Relaxed structures from a DFT study of Ti on Si's site at the Si core of the Lomer edge dislocation in SiC (F-43m)

They can include metastable forms and reference structures, such as a clean host or a free molecule. Learned potentials proposed many of the starting structures, and made any amorphous part.

The defect in the dipole's cell (C280Si279Ti, charge +2), relaxed in r2SCAN:
560
Lattice="15.3561 -15.482 -1.5404 15.3562 15.482 1.5401 0 0 12.3218" pbc="T T T"
Si 15.316 -13.823 0.001
C 13.914 -12.656 0
C 16.966 -12.729 0
Si 15.748 -9.399 0
Si 18.824 -9.441 0
Si 12.739 -9.323 0.001
Si 9.729 -9.21 0
C 14.275 -8.267 -0.001
C 17.31 -8.304 -0.001
C 20.42 -8.338 -0.008
C 8.188 -8.196 0
C 11.271 -8.21 0
Si 6.647 -5.163 0
Si 9.726 -5.164 0
Si 12.736 -5.075 -0.001
Si 15.732 -4.991 -0.001
Si 18.819 -4.947 -0.002
Si 21.966 -4.88 -0.001
Si 25.122 -4.88 0
C 8.188 -4.18 -0.001
C 5.175 -4.061 0
C 11.199 -4.06 -0.001
C 14.165 -3.905 -0.002
C 17.213 -3.858 -0.002
C 20.338 -3.789 -0.001
C 26.749 -3.79 0.001
C 23.544 -3.692 0
Si 7.034 -1.045 -0.002
Si 9.338 -1.043 -0.002
Si 4.176 -0.682 -0.002
Si 12.196 -0.68 -0.004
Si 1.128 -0.584 0.001
Si 15.245 -0.582 -0.002
Si 18.352 -0.518 -0.002
Si 28.735 -0.518 0.001
Si 21.548 -0.369 -0.001
Si 25.541 -0.369 0.001
C 15.067 -14.907 1.541
Si 14.073 -11.568 1.541
Si 17.116 -11.633 1.541
C 18.738 -10.563 1.54
C 15.657 -10.492 1.54
C 12.674 -10.378 1.54
Si 8.187 -7.184 1.54
Si 11.274 -7.189 1.54
Si 14.289 -7.199 1.54
Si 17.325 -7.193 1.54
Si 20.431 -7.198 1.54
Si 23.544 -7.205 1.54
C 6.64 -6.178 1.54
C 9.735 -6.178 1.54
C 12.779 -6.12 1.539
C 15.786 -6.082 1.539
C 18.863 -6.071 1.539
C 21.987 -6.033 1.54
Si 8.187 -3.177 1.539
Si 5.248 -3.02 1.54
Si 11.124 -3.019 1.539
Si 14.038 -2.823 1.539
Si 17.094 -2.759 1.539
Si 20.255 -2.668 1.539
Si 26.833 -2.668 1.541
Si 23.545 -2.54 1.54
C 6.77 -2.052 1.539
C 9.604 -2.051 1.538
C 3.928 -1.76 1.54
C 12.445 -1.758 1.538
C 15.463 -1.668 1.539
C 18.558 -1.61 1.539
C 28.529 -1.612 1.541
C 21.771 -1.48 1.539
C 25.317 -1.48 1.541
Si 6.232 1.416 1.533
Si 10.14 1.417 1.533
Si 3.051 1.596 1.541
Si 13.322 1.597 1.539
Si 16.414 1.66 1.539
Si 19.437 1.753 1.538
Si 27.651 1.754 1.541
Si 22.256 2.078 1.539
Si 24.833 2.078 1.541
C 8.189 2.297 1.481
C 4.781 2.65 1.541
C 11.593 2.65 1.541
C 14.765 2.753 1.54
C 17.818 2.826 1.54
C 20.705 3.043 1.539
C 26.384 3.043 1.54
C 23.544 3.319 1.54
Si 6.605 5.963 1.538
Si 9.77 5.963 1.539
Si 12.907 6.041 1.54
Si 15.983 6.083 1.54
Si 18.992 6.159 1.539
Si 22.001 6.272 1.54
C 8.187 7.113 1.541
C 11.311 7.144 1.533
C 14.421 7.177 1.54
C 17.456 7.214 1.541
C 20.461 7.273 1.54
Si 18.994 10.407 1.541
Si 12.912 10.534 1.54
Si 15.999 10.491 1.541
C 14.517 11.623 1.541
C 17.566 11.575 1.541
Si 15.316 -13.823 3.082
C 13.914 -12.656 3.081
C 16.966 -12.729 3.081
Si 15.747 -9.399 3.08
Si 18.824 -9.441 3.08
Si 12.739 -9.323 3.081
Si 9.729 -9.21 3.081
C 14.275 -8.267 3.08
C 17.31 -8.304 3.08
C 20.42 -8.338 3.088
C 8.188 -8.196 3.08
C 11.271 -8.21 3.08
Si 6.647 -5.163 3.08
Si 9.726 -5.163 3.08
Si 12.735 -5.075 3.08
Si 15.732 -4.991 3.08
Si 18.819 -4.947 3.08
Si 21.966 -4.88 3.08
Si 25.122 -4.88 3.081
C 8.188 -4.179 3.08
C 5.176 -4.06 3.081
C 11.199 -4.059 3.079
C 14.164 -3.905 3.079
C 17.213 -3.858 3.079
C 20.338 -3.789 3.08
C 26.749 -3.79 3.082
C 23.544 -3.692 3.081
Si 7.035 -1.047 3.08
Si 9.337 -1.046 3.08
Si 4.178 -0.681 3.081
Si 12.194 -0.679 3.079
Si 1.128 -0.584 3.082
Si 15.244 -0.583 3.079
Si 18.352 -0.518 3.079
Si 28.735 -0.518 3.082
Si 21.548 -0.369 3.079
Si 25.541 -0.369 3.082
C 5.896 0.368 3.081
C 10.478 0.369 3.08
C 2.799 0.513 3.081
C 13.575 0.514 3.08
C 16.664 0.576 3.079
C 19.761 0.672 3.079
C 27.327 0.671 3.081
C 22.729 1.065 3.079
C 24.36 1.065 3.081
Ti 8.187 3.581 3.081
Si 4.886 3.768 3.081
Si 11.488 3.768 3.08
Si 14.614 3.849 3.08
Si 17.658 3.915 3.079
Si 20.61 4.094 3.079
Si 26.478 4.094 3.081
Si 23.544 4.283 3.08
C 6.5 4.846 3.081
C 9.875 4.846 3.081
C 12.993 4.919 3.081
C 16.074 4.989 3.081
C 19.058 5.104 3.08
C 22.014 5.267 3.08
C 25.074 5.267 3.08
Si 11.3 8.284 3.081
Si 14.406 8.289 3.081
Si 17.442 8.283 3.081
Si 20.456 8.294 3.08
C 9.744 9.449 3.081
C 12.868 9.41 3.081
C 15.944 9.399 3.082
C 18.952 9.362 3.081
Si 14.636 12.722 3.082
Si 17.69 12.658 3.081
C 16.267 13.813 3.082
C 15.067 -14.907 4.622
Si 14.076 -11.568 4.621
Si 17.126 -11.634 4.621
C 18.76 -10.563 4.62
C 15.664 -10.493 4.62
C 12.676 -10.378 4.62
Si 8.187 -7.184 4.62
Si 11.274 -7.189 4.621
Si 14.289 -7.199 4.62
Si 17.325 -7.193 4.621
Si 20.431 -7.197 4.624
Si 23.544 -7.206 4.62
C 6.64 -6.178 4.621
C 9.736 -6.178 4.62
C 12.779 -6.12 4.62
C 15.787 -6.082 4.62
C 18.863 -6.07 4.622
C 21.987 -6.033 4.621
Si 8.187 -3.177 4.621
Si 5.248 -3.02 4.622
Si 11.124 -3.019 4.621
Si 14.039 -2.823 4.62
Si 17.094 -2.759 4.62
Si 20.255 -2.668 4.62
Si 26.833 -2.668 4.622
Si 23.545 -2.54 4.621
C 6.77 -2.052 4.622
C 9.604 -2.051 4.622
C 3.928 -1.76 4.622
C 12.446 -1.758 4.62
C 15.463 -1.668 4.62
C 18.558 -1.61 4.619
C 28.529 -1.611 4.622
C 21.771 -1.479 4.62
C 25.317 -1.48 4.622
Si 6.232 1.416 4.628
Si 10.14 1.417 4.628
Si 3.051 1.596 4.622
Si 13.322 1.597 4.62
Si 16.414 1.66 4.619
Si 19.437 1.754 4.619
Si 27.651 1.754 4.622
Si 22.256 2.078 4.619
Si 24.833 2.078 4.622
C 4.781 2.65 4.62
C 11.593 2.65 4.62
C 14.765 2.753 4.62
C 17.818 2.826 4.62
C 20.705 3.043 4.62
C 26.384 3.043 4.621
C 23.544 3.319 4.62
Si 6.604 5.963 4.623
Si 9.77 5.963 4.623
Si 12.907 6.042 4.621
Si 15.983 6.083 4.62
Si 18.992 6.159 4.62
Si 22.001 6.272 4.62
C 8.187 7.113 4.62
C 11.311 7.144 4.629
C 14.421 7.177 4.622
C 17.456 7.214 4.621
C 20.461 7.273 4.621
Si 18.994 10.407 4.621
Si 12.912 10.534 4.622
Si 15.999 10.491 4.622
C 14.518 11.623 4.622
C 17.566 11.575 4.622
C 8.189 2.297 4.68
Si 15.317 -13.822 6.162
C 13.915 -12.656 6.161
C 16.968 -12.728 6.161
Si 15.75 -9.4 6.161
Si 18.83 -9.443 6.16
Si 12.74 -9.323 6.161
Si 9.73 -9.21 6.161
C 20.432 -8.352 6.16
C 14.277 -8.268 6.16
C 17.314 -8.306 6.16
C 8.188 -8.197 6.161
C 11.272 -8.21 6.16
Si 6.647 -5.163 6.161
Si 9.726 -5.164 6.161
Si 12.736 -5.075 6.16
Si 15.732 -4.991 6.16
Si 18.82 -4.947 6.161
Si 21.967 -4.88 6.161
Si 25.121 -4.88 6.162
C 8.188 -4.18 6.161
C 5.175 -4.061 6.162
C 11.199 -4.06 6.16
C 14.165 -3.906 6.16
C 17.213 -3.858 6.16
C 20.339 -3.789 6.16
C 26.749 -3.79 6.162
C 23.544 -3.692 6.161
Si 7.034 -1.044 6.162
Si 9.338 -1.043 6.163
Si 4.176 -0.682 6.165
Si 12.196 -0.68 6.163
Si 1.128 -0.583 6.162
Si 15.244 -0.582 6.16
Si 18.352 -0.517 6.159
Si 28.735 -0.518 6.162
Si 21.548 -0.369 6.16
Si 25.541 -0.369 6.162
C 5.887 0.366 6.168
C 10.487 0.367 6.167
C 2.797 0.514 6.162
C 13.576 0.515 6.16
C 16.664 0.576 6.16
C 19.761 0.672 6.16
C 27.327 0.671 6.162
C 22.729 1.066 6.16
C 24.36 1.065 6.162
Si 8.188 3.575 6.164
Si 4.908 3.76 6.16
Si 11.466 3.76 6.159
Si 14.604 3.849 6.16
Si 17.655 3.914 6.16
Si 20.609 4.094 6.16
Si 26.48 4.094 6.162
Si 23.544 4.283 6.161
C 6.595 4.782 6.157
C 9.78 4.782 6.157
C 12.971 4.919 6.16
C 16.067 4.989 6.161
C 19.056 5.103 6.161
C 22.014 5.267 6.16
C 25.075 5.267 6.161
Si 11.3 8.285 6.165
Si 14.406 8.289 6.162
Si 17.442 8.283 6.161
Si 20.456 8.294 6.16
C 9.744 9.448 6.162
C 12.868 9.411 6.164
C 15.944 9.399 6.162
C 18.951 9.362 6.162
Si 14.636 12.722 6.163
Si 17.69 12.658 6.162
C 16.267 13.813 6.162
C 15.068 -14.906 7.702
Si 14.077 -11.568 7.702
Si 17.127 -11.634 7.702
C 18.761 -10.563 7.701
C 15.665 -10.493 7.701
C 12.677 -10.378 7.701
Si 8.187 -7.185 7.701
Si 11.275 -7.19 7.701
Si 14.29 -7.2 7.7
Si 17.327 -7.194 7.7
Si 20.436 -7.204 7.701
Si 23.544 -7.207 7.701
C 6.639 -6.179 7.701
C 9.736 -6.179 7.701
C 12.78 -6.121 7.7
C 15.788 -6.083 7.7
C 18.867 -6.074 7.7
C 21.988 -6.035 7.701
Si 8.187 -3.178 7.702
Si 5.248 -3.021 7.702
Si 11.125 -3.02 7.701
Si 14.039 -2.824 7.701
Si 17.094 -2.759 7.7
Si 20.255 -2.668 7.7
Si 26.833 -2.668 7.702
Si 23.545 -2.539 7.701
C 6.769 -2.053 7.702
C 9.604 -2.052 7.702
C 3.927 -1.761 7.703
C 12.447 -1.759 7.702
C 15.463 -1.667 7.7
C 18.558 -1.61 7.7
C 28.529 -1.611 7.702
C 21.771 -1.479 7.7
C 25.317 -1.48 7.702
Si 6.235 1.433 7.702
Si 10.138 1.435 7.702
Si 3.052 1.597 7.702
Si 13.321 1.599 7.7
Si 16.413 1.661 7.7
Si 19.437 1.754 7.699
Si 27.651 1.754 7.702
Si 22.256 2.078 7.7
Si 24.833 2.079 7.702
C 8.188 2.409 7.708
C 4.78 2.653 7.701
C 11.594 2.653 7.701
C 14.763 2.754 7.701
C 17.817 2.826 7.701
C 20.705 3.043 7.7
C 26.384 3.043 7.701
C 23.544 3.319 7.701
Si 6.623 5.947 7.7
Si 9.752 5.947 7.701
Si 12.901 6.039 7.701
Si 15.98 6.083 7.701
Si 18.991 6.159 7.7
Si 22.001 6.272 7.7
C 8.188 7.111 7.7
C 11.299 7.129 7.701
C 14.417 7.175 7.702
C 17.454 7.213 7.702
C 20.46 7.272 7.701
Si 18.994 10.407 7.702
Si 12.912 10.534 7.703
Si 15.998 10.491 7.702
C 14.517 11.623 7.703
C 17.565 11.575 7.702
Si 15.317 -13.822 9.243
C 13.915 -12.656 9.242
C 16.968 -12.728 9.242
Si 15.751 -9.4 9.241
Si 18.83 -9.443 9.241
Si 12.74 -9.324 9.242
Si 9.73 -9.21 9.242
C 20.432 -8.352 9.241
C 14.277 -8.268 9.24
C 17.314 -8.306 9.241
C 8.188 -8.197 9.241
C 11.272 -8.21 9.241
Si 6.647 -5.164 9.241
Si 9.726 -5.164 9.241
Si 12.736 -5.076 9.24
Si 15.733 -4.991 9.24
Si 18.82 -4.947 9.239
Si 21.967 -4.88 9.24
Si 25.121 -4.88 9.241
C 8.188 -4.181 9.241
C 5.175 -4.062 9.242
C 11.2 -4.061 9.24
C 14.166 -3.907 9.24
C 17.213 -3.858 9.239
C 20.339 -3.789 9.24
C 26.749 -3.79 9.242
C 23.544 -3.692 9.241
Si 7.034 -1.045 9.241
Si 9.338 -1.043 9.241
Si 4.179 -0.68 9.242
Si 12.193 -0.678 9.24
Si 1.129 -0.583 9.243
Si 15.244 -0.582 9.24
Si 18.352 -0.517 9.24
Si 28.735 -0.518 9.243
Si 21.548 -0.369 9.24
Si 25.541 -0.368 9.242
C 5.899 0.375 9.242
C 10.475 0.376 9.241
C 2.8 0.515 9.242
C 13.574 0.516 9.241
C 16.663 0.576 9.24
C 19.76 0.672 9.24
C 27.327 0.671 9.242
C 22.729 1.066 9.24
C 24.36 1.065 9.242
Si 8.188 3.583 9.242
Si 4.909 3.761 9.242
Si 11.465 3.761 9.241
Si 14.604 3.849 9.241
Si 17.654 3.915 9.24
Si 20.608 4.094 9.24
Si 26.48 4.095 9.242
Si 23.544 4.283 9.241
C 6.597 4.783 9.241
C 9.778 4.783 9.242
C 12.97 4.919 9.241
C 16.066 4.989 9.242
C 19.055 5.103 9.241
C 22.014 5.267 9.241
C 25.075 5.267 9.241
Si 11.295 8.278 9.242
Si 14.404 8.288 9.242
Si 17.441 8.283 9.242
Si 20.455 8.293 9.241
C 9.743 9.447 9.242
C 12.864 9.407 9.242
C 15.942 9.397 9.242
C 18.951 9.361 9.242
Si 14.637 12.723 9.243
Si 17.69 12.657 9.243
C 16.267 13.813 9.243
C 15.067 -14.907 10.782
Si 14.076 -11.568 10.783
Si 17.126 -11.634 10.783
C 18.76 -10.563 10.782
C 15.664 -10.493 10.782
C 12.676 -10.378 10.781
Si 8.187 -7.184 10.781
Si 11.274 -7.19 10.782
Si 14.289 -7.199 10.781
Si 17.326 -7.193 10.78
Si 20.431 -7.197 10.777
Si 23.544 -7.206 10.782
C 6.64 -6.178 10.782
C 9.736 -6.178 10.781
C 12.78 -6.12 10.78
C 15.787 -6.083 10.78
C 18.863 -6.07 10.778
C 21.987 -6.033 10.78
Si 8.187 -3.178 10.781
Si 5.248 -3.021 10.781
Si 11.125 -3.02 10.78
Si 14.039 -2.824 10.779
Si 17.094 -2.759 10.78
Si 20.255 -2.668 10.78
Si 26.833 -2.669 10.782
Si 23.545 -2.54 10.781
C 6.769 -2.053 10.781
C 9.604 -2.052 10.78
C 3.927 -1.761 10.781
C 12.447 -1.759 10.779
C 15.463 -1.668 10.78
C 18.558 -1.61 10.78
C 28.529 -1.611 10.783
C 21.771 -1.479 10.78
C 25.317 -1.48 10.782
Si 6.235 1.433 10.781
Si 10.138 1.435 10.781
Si 3.052 1.597 10.783
Si 13.321 1.598 10.781
Si 16.413 1.661 10.78
Si 19.437 1.754 10.78
Si 27.651 1.754 10.783
Si 22.256 2.078 10.78
Si 24.833 2.079 10.783
C 8.188 2.409 10.775
C 4.78 2.653 10.782
C 11.594 2.653 10.782
C 14.763 2.754 10.781
C 17.817 2.826 10.781
C 20.705 3.043 10.781
C 26.384 3.043 10.782
C 23.544 3.319 10.781
Si 6.623 5.947 10.782
Si 9.752 5.947 10.782
Si 12.901 6.039 10.782
Si 15.98 6.083 10.782
Si 18.991 6.159 10.781
Si 22.001 6.272 10.781
C 8.188 7.111 10.782
C 11.299 7.129 10.782
C 14.417 7.175 10.782
C 17.454 7.213 10.782
C 20.46 7.272 10.782
Si 18.993 10.406 10.782
Si 12.912 10.534 10.781
Si 15.998 10.49 10.782
C 14.517 11.623 10.782
C 17.565 11.574 10.782
C 5.887 0.366 12.315
C 10.487 0.367 12.315
C 2.797 0.514 12.322
C 13.576 0.515 12.321
C 16.664 0.576 12.32
C 19.761 0.672 12.32
C 27.327 0.671 12.323
C 22.729 1.065 12.32
C 24.36 1.065 12.322
Si 8.188 3.575 12.319
Si 4.908 3.76 12.324
Si 11.466 3.76 12.323
Si 14.605 3.849 12.322
Si 17.655 3.914 12.321
Si 20.609 4.094 12.32
Si 26.48 4.094 12.323
Si 23.544 4.283 12.322
C 6.596 4.782 12.326
C 9.78 4.782 12.326
C 12.971 4.919 12.323
C 16.067 4.989 12.322
C 19.056 5.103 12.322
C 22.014 5.267 12.321
C 25.075 5.267 12.322
Si 11.3 8.285 12.319
Si 14.405 8.289 12.322
Si 17.442 8.283 12.322
Si 20.456 8.293 12.321
C 9.744 9.448 12.321
C 12.868 9.411 12.32
C 15.944 9.398 12.323
C 18.951 9.361 12.323
Si 14.636 12.722 12.323
Si 17.69 12.657 12.322
C 16.267 13.813 12.323
